Calculated properties

crystal & system & theory & remark & passivation reaction energy (negative if exothermic) exchanging atoms with H2 molecules (Fermi level at mid-gap of 4H-SiC) [eV] \\
\hline
a C dangling bond (backed by three Si, a C adatom over a second-layer C) with added H near the interface of nitrided SiO2 on the polar faces of 4H-SiC & 0.4 Å into the amorphous SiO2 from interface 1, the Si face, (0001), of 4H-SiC against nitrided SiO2 & hybrid DFT (HSE06) & one site in one model; a lower structure may be missing; this method missed its lab check & -1.40 \\